First-principles data

LuTa7O19 (space group P-6c2); r2SCAN meta-GGA; Fröhlich coupling constant α for electrons: 5.04; polaronic binding energy of a conduction electron: 429 meV
perovskite BiInO3 (space group Pna2_1), point defect V_In[0], indium-rich environment; r2SCAN meta-GGA (remark: ends as Bi on In's site beside a vacancy of Bi); total moment difference (final − initial): 1 μB
TaPd2Pt (space group I-4m2); r2SCAN meta-GGA; Vzz at the Pt nucleus: -2.12 ×10²¹ V/m²; Pt quadrupolar asymmetry parameter ηQ: 0.00
BiCr2GeO8 (space group Cmmm); r2SCAN meta-GGA; stiffness constant D in the magnon dispersion E = Dq²: 108 meV Å²; exchange constant A: 1.7 pJ/m